Task: estimate the r²SCAN+D3(BJ) result for a free-standing 2D crystal of ordered MoS1.5Se0.5 (P21/m, #11) (2 layers).
Answer: electron effective mass 0.48 electron masses

Task: estimate the PBE result for Mo_Sn in HfSnS4 (I-4, #82) (1 in 5).
Answer: net spin moment of the cell 2 μB and largest spin moment on one atom 1.305 μB